First-principles data

BaGe₂Li (Pnma), r2SCAN structure, axes b < a < c
functional: hybrid DFT (HSE06)
ballistic conductance per area (across the (111) plane): 0.217 ×10¹⁵ S/m²

Al₅Ni₂Zr (I4/mmm), r2SCAN structure
functional: DFT (PBEsol)
ballistic conductance per area (across the (001) plane): 0.308 ×10¹⁵ S/m²
ballistic conductance per area (across the (100) plane): 0.514 ×10¹⁵ S/m²
ballistic conductance per area (across the (110) plane): 0.525 ×10¹⁵ S/m²
ballistic conductance per area (across the (101) plane): 0.502 ×10¹⁵ S/m²
ballistic conductance per area (across the (111) plane): 0.518 ×10¹⁵ S/m²

Al₂Hf₆Pt (P6̄2m), r2SCAN structure
functional: hybrid DFT (HSE06)
ballistic conductance per area (across the (0001) plane): 0.903 ×10¹⁵ S/m²
ballistic conductance per area (across the (10-10) plane): 0.205 ×10¹⁵ S/m²
ballistic conductance per area (across the (11-20) plane): 0.206 ×10¹⁵ S/m²
ballistic conductance per area (across the (10-11) plane): 0.817 ×10¹⁵ S/m²

Ni₂SnY₂ (Immm), r2SCAN structure, axes a < b < c
functional: LAK
ballistic conductance per area (across the (001) plane): 0.521 ×10¹⁵ S/m²
ballistic conductance per area (across the (100) plane): 0.547 ×10¹⁵ S/m²
ballistic conductance per area (across the (010) plane): 0.378 ×10¹⁵ S/m²
ballistic conductance per area (across the (110) plane): 0.493 ×10¹⁵ S/m²
ballistic conductance per area (across the (101) plane): 0.545 ×10¹⁵ S/m²
ballistic conductance per area (across the (011) plane): 0.430 ×10¹⁵ S/m²

C₈Rb (Fddd), r2SCAN structure, axes a < b < c
functional: r2SCAN with spin–orbit coupling
ballistic conductance per area (across the (111) plane): 0.406 ×10¹⁵ S/m²

CoHf₂ (Fd3̄m), r2SCAN structure
functional: LAK
ballistic conductance per area (across the (001) plane): 0.284 ×10¹⁵ S/m²
ballistic conductance per area (across the (110) plane): 0.307 ×10¹⁵ S/m²
ballistic conductance per area (across the (111) plane): 0.320 ×10¹⁵ S/m²

FeB-type HfSi (Pnma)
functional: TASK
remark: not checked against measurements
ballistic conductance per area (across the (001) plane): 0.212 ×10¹⁵ S/m²
ballistic conductance per area (across the (100) plane): 0.229 ×10¹⁵ S/m²
ballistic conductance per area (across the (010) plane): 0.246 ×10¹⁵ S/m²
ballistic conductance per area (across the (110) plane): 0.239 ×10¹⁵ S/m²
ballistic conductance per area (across the (101) plane): 0.222 ×10¹⁵ S/m²
ballistic conductance per area (across the (011) plane): 0.239 ×10¹⁵ S/m²

Pt₂Sn₃ (P6₃/mmc), r2SCAN structure
functional: DFT (PBEsol)
ballistic conductance per area (across the (0001) plane): 0.388 ×10¹⁵ S/m²
ballistic conductance per area (across the (10-10) plane): 0.571 ×10¹⁵ S/m²
ballistic conductance per area (across the (11-20) plane): 0.587 ×10¹⁵ S/m²
ballistic conductance per area (across the (10-11) plane): 0.558 ×10¹⁵ S/m²

B₄Ca₂Rh₅ (Fmmm), r2SCAN structure, axes a < b < c
functional: r2SCAN with spin–orbit coupling
ballistic conductance per area (across the (001) plane): 0.414 ×10¹⁵ S/m²
ballistic conductance per area (across the (100) plane): 0.408 ×10¹⁵ S/m²
ballistic conductance per area (across the (010) plane): 0.359 ×10¹⁵ S/m²
ballistic conductance per area (across the (110) plane): 0.403 ×10¹⁵ S/m²
ballistic conductance per area (across the (101) plane): 0.410 ×10¹⁵ S/m²
ballistic conductance per area (across the (011) plane): 0.408 ×10¹⁵ S/m²

face-centered cubic La, r2SCAN structure
functional: DFT (PBEsol)
remark: the structure isn't fully relaxed; the lattice has imaginary phonons at 295 K in one or more functionals
ballistic conductance per area (across the (001) plane): 0.945 ×10¹⁵ S/m²
ballistic conductance per area (across the (110) plane): 0.925 ×10¹⁵ S/m²
ballistic conductance per area (across the (111) plane): 0.938 ×10¹⁵ S/m²

Pd₂Ta (Immm)
functional: LAK
remark: not checked against measurements
ballistic conductance per area (across the (001) plane): 0.493 ×10¹⁵ S/m²
ballistic conductance per area (across the (100) plane): 0.911 ×10¹⁵ S/m²
ballistic conductance per area (across the (010) plane): 0.881 ×10¹⁵ S/m²
ballistic conductance per area (across the (110) plane): 0.893 ×10¹⁵ S/m²
ballistic conductance per area (across the (101) plane): 0.896 ×10¹⁵ S/m²
ballistic conductance per area (across the (011) plane): 0.829 ×10¹⁵ S/m²

LaZn₄ (Cmcm), r2SCAN structure, axes c < a < b
functional: DFT (PBEsol)
ballistic conductance per area (across the (001) plane): 0.515 ×10¹⁵ S/m²
ballistic conductance per area (across the (100) plane): 0.420 ×10¹⁵ S/m²
ballistic conductance per area (across the (010) plane): 0.410 ×10¹⁵ S/m²
ballistic conductance per area (across the (110) plane): 0.421 ×10¹⁵ S/m²
ballistic conductance per area (across the (101) plane): 0.473 ×10¹⁵ S/m²
ballistic conductance per area (across the (011) plane): 0.501 ×10¹⁵ S/m²